First-principles data

crystal, case, theory, remark, In 3d XPS binding energy shift vs. the mean over In atoms in the defect-free film [eV]
amorphous indium gallium zinc oxide with an atomic ratio of In:Ga:Zn = 3:1:1, "In atom (neighbours O at 2.09, 2.11, 2.12, 2.16, 2.19 and 2.29 Å; nearest metal Zn at 3.25 Å; 2.58 Å from the defect) at interstitial H (charge +1; as a hydroxyl; nearest metals In at 2.6 Å, In at 2.6 Å, In at 2.6 Å, Ga at 2.7 Å and In at 2.8 Å)", LAK ΔSCF on r2SCAN geometries, "not checked against measurements; a learned potential made the glass; includes a lasting rearrangement of the glass; without the cell's charged background, about 0.2 eV higher per unit of positive charge", 0.04
amorphous ternary oxide containing indium and gallium in a mole ratio of 1 to 5, "In atom (neighbours O at 2.02, 2.08, 2.18 and 2.49 Å; H at 1.78 Å; nearest metal In at 3.12 Å; 1.78 Å from the defect) at interstitial H (charge -1; as H on metal; nearest metals In at 1.8 Å, In at 2.0 Å, Ga at 2.8 Å, Ga at 2.8 Å and In at 3.2 Å)", HSE06 ΔSCF on r2SCAN geometries, "not checked against measurements; a learned potential made the glass; usually not the lowest form at this charge; includes a lasting rearrangement of the glass; without the cell's charged background, about 0.2 eV higher per unit of positive charge", 0.04
amorphous ternary oxide containing indium and zinc in a mole ratio of 5 to 1, "In atom (neighbours O at 2.14, 2.15, 2.19, 2.20, 2.25 and 2.32 Å; nearest metal In at 3.27 Å; 2.37 Å from the defect) at interstitial H (charge +1; as a hydroxyl; nearest metals Zn at 2.3 Å, In at 2.4 Å, In at 2.4 Å, In at 2.6 Å and In at 3.7 Å)", r2SCAN ΔSCF, "not checked against measurements; a learned potential made the glass; without the cell's charged background, about 0.2 eV higher per unit of positive charge", 0.09
amorphous indium gallium zinc oxide with an atomic ratio of In:Ga:Zn = 5:1:6, "In atom (neighbours O at 2.18, 2.23, 2.24, 2.25 and 2.30 Å; H at 1.77 Å; nearest metal Zn at 2.96 Å; 1.77 Å from the defect) at interstitial H (charge -1; as H on metal; nearest metals In at 1.8 Å, In at 1.9 Å, In at 2.8 Å, Ga at 3.1 Å and In at 3.5 Å)", HSE06 ΔSCF on r2SCAN geometries, "not checked against measurements; a learned potential made the glass; usually not the lowest form at this charge; includes a lasting rearrangement of the glass; without the cell's charged background, about 0.2 eV higher per unit of positive charge", -0.31
amorphous ternary oxide containing indium and gallium in a mole ratio of 1 to 1, "In atom (neighbours O at 2.08, 2.08, 2.10, 2.14 and 2.28 Å; nearest metal In at 3.03 Å; 2.28 Å from the defect) at an O vacancy (charge +2; the missing O was bonded to 1 In and 2 Ga; nearest metals Ga at 2.1 Å, In at 2.3 Å, Ga at 2.4 Å, Ga at 3.0 Å and In at 3.5 Å)", HSE06 ΔSCF on r2SCAN geometries, "not checked against measurements; a learned potential made the glass; without the cell's charged background, about 0.2 eV higher per unit of positive charge", 0.31